[r2SCAN+rVV10] Er₄OsBr₄ (space group C2/c): electron effective mass = 2.80 m_0
[r2SCAN] AcCrPoO₆ (space group P-31c): mean atomic volume = 14.7 Å³ per atom
[r2SCAN+rVV10] K₂SnAsH (space group P2₁/m): electric field gradient V_zz at Sn = -18.3 ×10²¹ V/m², asymmetry parameter η of the Sn EFG tensor = 0.18, electric field gradient V_zz at As = -20.6 ×10²¹ V/m², asymmetry parameter η of the As EFG tensor = 0.36, As NQCC (absolute value) = 155 MHz, frequency of the uppermost As NQR line = 79.2 MHz
[r2SCAN] Y₄Ag₃Au₂ (space group P-3m1): reflectivity (450 nm) = 35 %, reflectivity (550 nm) = 57 %, reflectivity (633 nm) = 60 %, reflectivity (650 nm) = 61 %